DFT results

WC predicts that MgGe2SnSe5 (space group #156) (remark: doubtful) has a D(E) averaged from about 0.2 eV below to about 0.2 eV above E_F of 0.210 states/eV per atom.